DFT results

According to PBEsol+DMFT, YV2Al4 in I4/mmm has a max. long-lived d moment (PM state) of 0.383 Bohr magnetons, a largest instantaneous d-electron local moment of 1.982 Bohr magnetons and a ratio of the quasiparticle effective mass to the band mass of 1.332.

At the PBEsol+DMFT level, Mn5In in Cmmm (+2% uniaxial strain along [010]) shows a max. long-lived d moment (PM state) of 3.187 Bohr magnetons and a largest instantaneous d-electron local moment of 3.414 Bohr magnetons.

At the PBEsol+DMFT level, MoSi3C4 in Pmm2 (Pmm2 order) shows a max. long-lived d moment (PM state) of 0.394 Bohr magnetons, a largest instantaneous d-electron local moment of 1.800 Bohr magnetons and a ratio of the quasiparticle effective mass to the band mass of 1.311.

According to PBEsol+DMFT, LuFeZn4 in F-43m has a max. long-lived d moment (PM state) of 1.416 Bohr magnetons, a largest instantaneous d-electron local moment of 2.130 Bohr magnetons and a ratio of the quasiparticle effective mass to the band mass of 2.547.

At the PBEsol+DMFT level, Mg2RuH6 in Fm-3m (under an applied pressure of 12 GPa) shows a max. long-lived d moment (PM state) of 0.051 Bohr magnetons and a largest instantaneous d-electron local moment of 1.182 Bohr magnetons.

According to PBEsol+DMFT, DyFe3B2 in P6/mmm (strained +6.75% in shear between [11-20] and [0001]) has a max. long-lived d moment (PM state) of 0.588 Bohr magnetons, a largest instantaneous d-electron local moment of 1.792 Bohr magnetons and a ratio of the quasiparticle effective mass to the band mass of 1.770.

According to PBEsol+DMFT, TaNi5 in P-62m has a max. long-lived d moment (PM state) of 0.096 Bohr magnetons, a largest instantaneous d-electron local moment of 1.038 Bohr magnetons and a ratio of the quasiparticle effective mass to the band mass of 1.415.

At the PBEsol+DMFT level, Y2NiPdAs2 in Pmc21 (+0.8% uniaxial strain along [010]) shows a max. long-lived d moment (PM state) of 0.032 Bohr magnetons, a largest instantaneous d-electron local moment of 0.963 Bohr magnetons and a ratio of the quasiparticle effective mass to the band mass of 1.055.